Crystal; Space group; System; Functional; Remark; D(E) averaged from about 0.2 eV below to about 0.2 eV above EF [states/eV per atom]
η2-AlCu; C2/m; (100) surface, 10.9 Å film; GGA-PBE; doubtful; 0.374
Ag; Fm-3m; (111) surface, 18.7 Å film; rev-vdW-DF2; -; 0.275